Formula	Symmetry	Theory	Hyperbolic spectral bandwidth Δ(ħω) [eV]	Mean imaginary dielectric constant ε₂ due to interband transitions at wavelengths of 800 to 2500 nm
Mg5AgIn4	P4/mmm, No. 123	r²SCAN	0.00	45
Sr2MgAl3	R-3m	r²SCAN	0.00	30
Hf2NbB2	P4/mbm, No. 127	r²SCAN	0.00	38
Fe6CoIr	Cmmm	r²SCAN	0.00	38
Cu5Al	Amm2, No. 38	r²SCAN	0.00	50
ThCu2In	P6_3/mmc, No. 194	r²SCAN	0.00	35
Ba2Zn2In	Cmmm	r²SCAN	0.00	31
Ca3Ir2Zn	R-3c, No. 167	r²SCAN	0.01	12